First-principles data

Calculations on CsKPdI2Cl2 (P2/m) with WC (remark: doubtful: it includes the strain energy of another functional's geometry) yield a formation energy of -1.27 eV/atom.
With DFT-r2SCAN, we obtain for Ca4Mg2SSe5 (C2/m, no. 12) a formation energy of -2.03 eV/atom.
Calculations on Rb2KTlI4 (P2/m) with DFT (LDA) yield a formation energy of -1.52 eV/atom.
Calculations on SrIrF6 (R-3, no. 148) with DFT-PBEsol yield a formation energy of -2.40 eV/atom.
With DFT-r2SCAN, we obtain for high-temperature tetragonal NbPO5 a formation energy of -2.69 eV/atom.
Calculations on Zr4InO2Se (P-6m2, no. 187) with SevenNet-0 (machine-learned potential) yield a formation energy of -1.48 eV/atom.
With r2SCAN+SOC, we obtain for Hf3MoN4 (I4/mmm, no. 139) (remark: doubtful: it includes the strain energy of another functional's geometry) a formation energy of -1.48 eV/atom.
Calculations on Pb3GeS3Se (R3m, no. 160) with DFT-PBEsol yield a formation energy of -0.46 eV/atom.
With DFT-HSE06, we obtain for AuIn2Pd2Sb (R-3m, no. 166) (remark: doubtful: it includes the strain energy of another functional's geometry) a formation energy of -0.45 eV/atom.
With DFT-HSE06, we obtain for TaNi2Cu (I-4m2, no. 119) (remark: doubtful: it includes the strain energy of another functional's geometry) a formation energy of -0.08 eV/atom.
With rev-vdW-DF2, we obtain for Mg6Zn2N (Fm-3m, no. 225) a formation energy of -0.27 eV/atom.
With PBEsol+D3, we obtain for Mg4Cd2Te5Se (P1) (remark: doubtful: it includes the strain energy of another functional's geometry) a formation energy of -0.68 eV/atom.